Simulation summary

Q: What does optB88-vdW//rev-vdW-DF2 give for the dissociation of Ir(acac)3* into Ir(acac)2* and acac* on Ir(211) with 5.5 preadsorbed H atoms per nm² (1.82 nm² cell, acac: acetylacetonate) (remark: the same calculation in rev-vdW-DF2 missed its lab check on clean surfaces' barriers; DFT didn't follow the whole path; the clean surface's value is doubtful; it binds differently on the clean surface)?
A: The energy of the transition state less that on the clean surface, both relative to the gas is 1.32 eV.